SrZnAg (space group P6̄m2) by mBEEF => average DOS within approximately ±0.2 eV of the Fermi level 0.560 states/eV per atom, mean carrier speed at the Fermi energy 6.542 10⁵ m/s